Task: estimate the r2SCAN+rVV10 result for the etch step (*O)2(*S)SiF + H2O(g) → (*O)(*S)SiF(OH) + *OH (H2O breaking the Si-O back bond; S in place of one of the site's O neighbours) on hydroxylated α-cristobalite SiO2(101) with 4.9 single silanols per nm² (surface unit cell of 1.63 nm²).
Answer: difference in zero-point energy between the transition state and the adsorbed state (TS minus adsorbed) -0.09 eV, ΔZPE‡ (separated reactants → TS) 0.00 eV, zero-point energy correction to the pre-reaction adsorption energy 0.09 eV and ZPVE correction to ΔE_rxn (product relative to separated reactants) 0.09 eV

Task: estimate the r2SCAN+rVV10 result for the reaction Cl* + H* → HCl(g) (recombinative desorption) at the two atoms of one dimer (Ge-Cl and Ge-H) on otherwise clean Ge(001) surface in its 2×1 reconstruction under −3.0% in-plane strain (surface cell area 2.41 nm²).
Answer: ΔZPE‡ -0.08 eV and change in the reaction energy on including ZPE, with the products fully separated -0.06 eV

Q: What does r2SCAN+rVV10 give for the reaction N-SiH(NMe2)2* + N2H4 → N-SiH(NMe2)(NHNH2)* + HNMe2 (co-reactant's ligand exchange; following N-H* + SiH(NMe2)3 → N-SiH(NMe2)2* + HNMe2; the grafted Si is bonded to one NH of the surface) on β-Si3N4(0001) bearing 6.0 NH2 groups and 6.0 NH groups per nm² (surface cell area 1.50 nm²)?
A: The ZPE shift of the forward reaction barrier, from the adsorbed state is -0.10 eV, the difference in zero-point energy between the transition state and the separated reactants is -0.04 eV, the ΔZPE_ads before reaction is 0.05 eV and the zero-point vibrational contribution to the energy of reaction, from isolated reactants to isolated products is 0.01 eV.

Task: estimate the r2SCAN+rVV10 result for the reaction N (adatom) + Si (top layer) → N (top layer) + Si (adatom) (an adatom's exchange into the top layer) on biaxially strained (+3.0%) clean Si(001)-(2×1) (surface cell area 2.51 nm²) (remark: a bare dimer is flat rather than buckled in some state; its electronic state is in doubt; on this stretched face a flat dimer may be lower).
Answer: ΔZPE‡ -0.04 eV

Q: What does r2SCAN+rVV10 give for the etch step (*Si)Si(OH)3 → *Si(OH) + Si(OH)2(g) (Si(OH)2 leaving) on Si(111), with one H on each top Si atom (1.15 nm² cell) (remark: the saddle covers only part of the step)?
A: The zero-point correction to the activation barrier is -0.05 eV.

Q: What does r2SCAN+rVV10 give for the reaction O-H* + MoO2Cl2 → O-MoO2Cl* + HCl (first ligand exchange) on hydroxylated ZrO2 (monoclinic) (001), 7.5 bridging OH/nm^2 (surface cell area 1.07 nm²)?
A: The ZPE shift of the forward reaction barrier, from the adsorbed state is -0.13 eV, the difference in zero-point energy between the transition state and the separated reactants is -0.08 eV, the ΔZPE_ads before reaction is 0.04 eV and the zero-point vibrational contribution to the energy of reaction, from isolated reactants to isolated products is -0.11 eV.

Task: estimate the r2SCAN+rVV10 result for the ligand transfer F* + SiCl4 → Cl* + SiFCl3, which hands Cl to a top Al atom (originally bonded to 3 O and 3 F) on fluorinated alpha-Al2O3(0001), 15.3 F/nm² (surface unit cell of 1.37 nm²).
Answer: difference in zero-point energy between the transition state and the adsorbed state (TS minus adsorbed) -0.01 eV, ΔZPE‡ (separated reactants → TS) 0.00 eV and zero-point energy correction to the pre-reaction adsorption energy 0.01 eV

Task: estimate the r2SCAN+rVV10 result for the reaction CH3* + H* → CH4(g) (recombinative desorption) at two bonded surface atoms (Ge-CH3 and Ge-H) on otherwise H-passivated Si(110) surface (surface cell area 1.25 nm²).
Answer: ZPE correction to the activation barrier, measured from the start of the path -0.10 eV and change in the reaction energy on including ZPE, with the products fully separated 0.01 eV

Task: estimate the r2SCAN+rVV10 result for the ligand transfer O* + BF3 → O-BF2* + F*, which hands F to a top In atom (originally bonded to 5 O) on clean In2O3(111) surface of the bixbyite phase (surface unit cell of 1.78 nm²).
Answer: difference in zero-point energy between the transition state and the adsorbed state (TS minus adsorbed) -0.02 eV, ΔZPE‡ (separated reactants → TS) 0.02 eV and zero-point energy correction to the pre-reaction adsorption energy 0.04 eV

Task: estimate the r2SCAN+rVV10 result for the reaction CH3Cl(g) → CH3* + Cl* (dissociative adsorption) at two neighbouring top atoms (bare Si and bare Si) on otherwise H-saturated 4H-SiC(0001) (surface cell area 0.98 nm²).
Answer: ZPE shift of the forward reaction barrier, from the adsorbed state -0.06 eV

Task: estimate the r2SCAN+rVV10 result for the reaction AsH3(g) → AsH2* + H* (dissociative adsorption) at the two atoms of one dimer (bare Ge and bare Ge) on adsorbate-free Si0.75Ge0.25(001)-(2×1) with its in-plane lattice constrained to that of Si (−1.0%) (surface cell area 2.36 nm²) (remark: one random arrangement of the alloy; the adsorbed state is at another site).
Answer: ZPE shift of the forward reaction barrier, from the adsorbed state -0.09 eV and ΔZPE_ads before reaction 0.07 eV

Task: estimate the r2SCAN+rVV10 result for the reaction H* + H* → H2(g) (recombinative desorption) at the two atoms of one dimer (Si-H and Si-H) on otherwise clean Si(001)-2×1, with one Ga atom just under the site (2.36 nm² cell).
Answer: ΔZPE‡ -0.10 eV and change in the reaction energy on including ZPE, with the products fully separated -0.16 eV

Task: estimate the r2SCAN+rVV10 result for the reaction Ti(NMe2)3* → Ti(NMe2)2* + NMe2* (further dissociation; following Ti(NMe2)4 → Ti(NMe2)3* + NMe2*; the grafted Ti is bonded to three Ir of the surface) on clean Ir(111) (surface cell area 1.02 nm²).
Answer: ΔZPE‡ -0.05 eV and zero-point correction to ΔE_rxn -0.05 eV

Q: What does r2SCAN+rVV10 give for the etch step *OH + *OH → *O + H2O(g) (H2O forming from OH and a neighbouring OH; once the site has reacted with 2 HCl) on adsorbate-free wurtzite ZnO(10-10) (surface unit cell of 1.34 nm²) (remark: the initial surface may have a lower form)?
A: The zero-point energy correction to the barrier height is -0.14 eV and the ZPE correction to the reaction energy with products fully separated is -0.12 eV.